Simulation summary

* FeAgGa (P4/nmm): r2SCAN formation energy -0.04 eV/atom
* PbC4N6 (Pnma): r2SCAN formation energy 0.29 eV/atom